Simulation summary

DFT-PBEsol gives substitutional Zn on the Al site (Zn_Al) (next to 6 Al, 2 Mo, 2 Rh and 2 W) in Al5RhMoW (P4/mmm, No. 123) (1 of 20 replaced) a substitutional energy of 0.56 eV.
DFT-PBEsol predicts that substitutional Zn on the Fe site (Zn_Fe) in Al2MnFe (P4/mmm, No. 123) (1 of 8 replaced) has a substitutional energy of 0.80 eV.
DFT-PBEsol predicts that substitutional Cl on the O site (Cl_O) in BaP2O4H4 (Ccce, No. 68) (1 of 16 replaced) (remark: doubtful: it includes the strain energy of another functional's geometry) has a substitutional energy of 3.54 eV.
SevenNet-l3i5 (machine-learned potential) gives substitutional Pb on the Hf site (Pb_Hf) in 1T-hafnium(IV) selenide (P-3m1, No. 164) (1 of 9 replaced) (remark: doubtful: it includes the strain energy of another functional's geometry) a substitutional energy of 3.81 eV.
DFT-r2SCAN gives Fe substituting for In (site 5 of 6) in In8P5As3 (Cm) (1 in 16) a substitutional energy of 1.41 eV.
DFT-HSE06 predicts that substitutional Au on the Pd site (Au_Pd) (site 3 of 3) in InPd4La2Si3 (P-4m2, No. 115) (1 of 16 replaced) has a substitutional energy of 0.71 eV.
DFT (LDA) predicts that substitutional Pb on the Ga site (Pb_Ga) (site 2 of 6) in AlGa6Sb7 (Cm, No. 8) (1 of 18 replaced) (remark: doubtful: it includes the strain energy of another functional's geometry) has a substitutional energy of 1.04 eV.
DFT-r2SCAN gives Ir substituting for Co in CoSi4 (P3121) (1 in 6) a substitutional energy of -0.81 eV.
DFT-r2SCAN predicts that substitutional W on the Al site (W_Al) in B2 ruthenium monoaluminide (Pm-3m, No. 221) (1 of 16 replaced) has a substitutional energy of 0.25 eV.
DFT-HSE06 gives Lu substituting for Sr in LiSrP (P-6m2) (1 in 8) (remark: doubtful: it includes the strain energy of another functional's geometry) a substitutional energy of 0.52 eV.
mBEEF gives substitutional P on the S site (P_S) in PdAsS (P213, No. 198) (1 of 8 replaced) (remark: doubtful: it includes the strain energy of another functional's geometry) a substitutional energy of 0.18 eV.
DFT-HSE06 predicts that substitutional Au on the Ru site (Au_Ru) in NiRuHfSc (F-43m, No. 216) (1 of 8 replaced) has a substitutional energy of 0.90 eV.
DFT-HSE06 predicts that substitutional Co on the Ir site (Co_Ir) in AgIrSc2 (P4/mmm, No. 123) (1 of 8 replaced) has a substitutional energy of 2.43 eV.
DFT-PBEsol gives substitutional Ti on the W site (Ti_W) (next to 6 V and 2 W) in W5V3 (Im-3m, No. 229) (1 of 20 replaced) a substitutional energy of 0.22 eV.
SevenNet-l3i5 (machine-learned potential) gives substitutional Ru on the Ir site (Ru_Ir) in Ir2MnHf (Fm-3m, No. 225) (1 of 16 replaced) a substitutional energy of 0.26 eV.
DFT-HSE06 predicts that substitutional Cd on the Ga site (Cd_Ga) (2-fold site) in Ga5Co (I4/mcm, No. 140) (1 of 20 replaced) has a substitutional energy of 1.16 eV.
TM predicts that substitutional Ta on the W site (Ta_W) in C14 WBe2 (P63/mmc, No. 194) (1 of 12 replaced) (remark: doubtful: it includes the strain energy of another functional's geometry) has a substitutional energy of 0.26 eV.
r²SCAN+rVV10 predicts that substitutional Ti on the Mo site (Ti_Mo) (site 1 of 2) in Ir2Mo5Nb (P-4m2, No. 115) (1 of 20 replaced) (remark: doubtful: it includes the strain energy of another functional's geometry) has a substitutional energy of -1.19 eV.
DFT-r2SCAN predicts that substitutional Na on the Li site (Na_Li) in AlPdZrLi (F-43m, No. 216) (1 of 8 replaced) has a substitutional energy of 1.52 eV.
MACE-MPA-0 (machine-learned potential) gives substitutional Li on the Pd site (Li_Pd) in Zn7Pd (Fm-3m, No. 225) (1 of 4 replaced) a substitutional energy of 0.72 eV.
mBEEF predicts that substitutional P on the S site (P_S) in MoWSSe3 (Pmm2, No. 25) (1 of 8 replaced) (remark: doubtful: it includes the strain energy of another functional's geometry) has a substitutional energy of 1.91 eV.
DFT-PBEsol gives substitutional Au on the Pd site (Au_Pd) in PdCs2Te2 (Pbam, No. 55) (1 of 8 replaced) (remark: doubtful: it relaxed to a cell whose proportions differ from the given one's by over 8%) a substitutional energy of 0.79 eV.
DFT-r2SCAN gives substitutional Zn on the Cu site (Zn_Cu) (site 2 of 4) in GaCu8Y3 (Cm, No. 8) (1 of 24 replaced) a substitutional energy of -0.27 eV.
PET-OMat-S (machine-learned potential) predicts that substitutional Bi on the Te site (Bi_Te) in ReMo2S5Te (Cm, No. 8) (1 of 4 replaced) (remark: doubtful: it includes the strain energy of another functional's geometry) has a substitutional energy of 0.17 eV.